Calculated properties

MgHfO3 (magnesium hafnate) (space group R3c, No. 161) by r2SCAN -> lattice thermal conductivity along a at 600 K by the Boltzmann equation in r2SCAN 5.16 W/(m K), lattice thermal conductivity along b at 600 K by the Boltzmann equation in r2SCAN 5.16 W/(m K), lattice thermal conductivity along c at 600 K by the Boltzmann equation in r2SCAN 5.98 W/(m K), free path beyond which half of the heat is carried at 600 K by the Boltzmann equation in r2SCAN 29.5 nm, mean lattice thermal conductivity with one isotope of each element at 600 K by the Boltzmann equation in r2SCAN 5.45 W/(m K), share of the heat-carrying phonons' scattering that is by four-phonon collisions at 600 K by the Boltzmann equation in r2SCAN 7.9 %
CF-type monocalcium aluminate by r2SCAN -> lattice thermal conductivity along a at 600 K by the Boltzmann equation in r2SCAN 5.31 W/(m K), lattice thermal conductivity along b at 600 K by the Boltzmann equation in r2SCAN 10.53 W/(m K), lattice thermal conductivity along c at 600 K by the Boltzmann equation in r2SCAN 4.94 W/(m K), free path beyond which half of the heat is carried at 600 K by the Boltzmann equation in r2SCAN 6.8 nm, mean lattice thermal conductivity with one isotope of each element at 600 K by the Boltzmann equation in r2SCAN 6.96 W/(m K), share of the heat-carrying phonons' scattering that is by four-phonon collisions at 600 K by the Boltzmann equation in r2SCAN 7.3 %